Calculated properties

Compound & Symmetry & System & Method & Remark & Surface energy [J/m²] \\
\hline
IrPtGe2 & Pmn21 & (100) surface, 3.7 Å film & r2SCAN & - & 1.13 \\
ZnCdMgO3 & P3m1 & (11-20) surface plane, 8.4 Å film & PBE & - & 0.79 \\
Co2Hf3Ge3 & Cmcm & (0 0 1) surface plane, 19.7 Å film & PBE & doubtful: it includes the strain energy of another functional's geometry & 1.58 \\
NiCoAs2 & P-3m1 & (11-20) surface plane, 3.6 Å film & r2SCAN & - & 0.66 \\
Al2InP2As & P3m1 & (11-20) surface plane, 4.0 Å film & PBEsol & - & 0.66 \\
EuGe2-type CaSi2 & P-3m1 & (11-20) surface, 7.8 Å film & PET-OMAD-S (machine-learned potential) & - & 0.77 \\
WC-type niobium nitride & P-6m2 & (11-20) surface plane, 7.3 Å film & SevenNet-0 (machine-learned potential) & - & 2.15 \\
Lu2S3 & R-3c & (0001) surface, 12.0 Å film & PBEsol & - & 0.29 \\